formula  symmetry  case  functional  remark  result
GeBi2Sb2Te7  P-3m1  -  rev-vdW-DF2  -  theoretical width of the largest electronic gap close to EF 0.219 eV; theoretical gap between the highest occupied and lowest unoccupied levels 0.219 eV
Cl4 Mo1 O1  I4, No. 79  -  vdW-DF3-opt2  -  atomic volume 23 Å3/atom
Hg1 S1 Se2 Zn2  Pm, No. 6  neutral Hg-on-S antisite (HgS) (next to 3 Hg and 1 Zn), 24-atom cell  r2SCAN  -  theoretical width of the largest electronic gap close to EF 0.294 eV
Ni2 Pb4 Zn1  C2/m, No. 12  -  MACE-MPA-0 (machine-learned potential)  -  atomic volume 23 Å3/atom
La5 Pb3 Sb1  P6_3/mcm, No. 193  neutral Pb-site vacancy (VPb), 36-atom cell  SOGGA  -  density of states within about 0.4 eV of the Fermi energy 0.945 states/eV per atom
Ca4IrO6  R-3c  Ag substituting for Ir, 1 in 4  r2SCAN+rVV10  doubtful: the cell isn't fully relaxed  cell spin magnetic moment 2 μB; highest spin magnetic moment among all atomic sites 0.681 μB
Ru2RhPt  P4mm  (110) surface, 3.8 Å film  r2SCAN  -  surface energy σ 2.7 J/m^2
Al4 Cu5 Ni1  Cm, No. 8  neutral Cu-site vacancy (VCu) (next to 6 Al, 4 Cu and 2 Ni), 30-atom cell, from the pure elements  LDA  doubtful: it includes the strain energy of another functional's geometry  formation energy E_f 1.1 eV
Ag1 Cd2 Ga1 Se4  I-42m, No. 121  Ge substitutional on Ga (GeGa), 1 in 5  RS-DDH  doubtful  cell spin magnetic moment 1 μB
Ag2 Hg1 Se2 Sn1 Te2  C2, No. 5  Pb substitutional on Ag (PbAg), 1 in 8  r2SCAN+SOC  doubtful: it includes the strain energy of another functional's geometry  substitutional energy 0.3 eV
BaCaCuO3  C2/m  -  SevenNet-l3i5 (machine-learned potential)  -  lowest optical phonon frequency at Γ (imaginary shown as negative) 77.27 cm⁻¹
Ga1 Hg1 I1 Te1  -  neutral Hg-on-I antisite (HgI) in a sheet, 36-atom cell  r2SCAN  -  distance between the outermost atomic planes 5.602 Å; average outward displacement of the defect's nearest neighbors 0.240 Å; maximum displacement of a host atom from its unrelaxed position 0.263 Å
Ba3MoWO9  R3c  -  HSE06  -  formation enthalpy -2.7 eV per atom
C2 Ge2 Si3 Sn1  Fmm2, No. 42  neutral C-site vacancy (VC), 32-atom cell  r2SCAN  doubtful: the cells may differ in a second way, such as a distortion that only some of them made, so their differences needn't come from the stated change  maximum displacement of a host atom from its unrelaxed position 0.527 Å
Ni4Cu  C2/m  -  PBEsol  doubtful: it relaxed to a cell whose proportions differ from the given one's by over 8%  bulk modulus 217 GPa
As1 Ba1 Nb1  P4/nmm, No. 129  neutral interstitial O (O_i), 24-atom cell  r2SCAN  -  maximum displacement of a host atom from its unrelaxed position 0.388 Å
BaAgCrTe3  P21/m  -  r2SCAN  -  net spin moment 0.5 Bohr magnetons per atom
Ge1 Pd1 Ti1  P-62m, No. 189  Hf substitutional on Ti (HfTi), 16.7% Hf  r2SCAN  -  density of states within about 0.4 eV of the Fermi energy 0.537 states/eV per atom
Sr2Ca2Au  C2/m  neutral Ca vacancy (site 2 of 2), 30-atom cell, from the pure elements  r2SCAN  doubtful: a label or description may not fit the structure that was computed  formation energy E_f 0.9 eV
Ba7 Bi1 O2 Sb2  I4/mmm, No. 139  neutral O-site vacancy (VO), 24-atom cell, from the pure elements  r2SCAN+D3(BJ)  -  formation energy E_f 6.8 eV
TiS  P63/mmc  Se substituting for S, 12.5% Se  MS-PBEl  -  density of states within about 0.4 eV of the Fermi energy 0.598 states/eV per atom
(010) Al1 In1 Te3 surface  Cc, No. 9  12.9 Å film  N12-SX  doubtful: it includes the strain energy of another functional's geometry  surface energy σ 0.3 J/m^2
Mn27Co2  Cm  close pair  PET-OMat-S (machine-learned potential)  -  E_int of the pair (< 0 for attraction) -0.184 eV
Al2 As7 Ga1 In4  P1, No. 1  neutral Al-site vacancy (VAl) (site 1 of 2), 28-atom cell  PBEsol  -  average outward displacement of the defect's nearest neighbors -0.309 Å; maximum displacement of a host atom from its unrelaxed position 0.457 Å